DFT results

Within DFT-r2SCAN, In2Ga5As7 (space group R3m) is found to have a calculated band gap of 0.28 eV.
Hf4NiZn (space group Cmmm) (on the lattice of Hf4PdZn) was studied in HISS, where its calculated band gap equals 0.00 eV.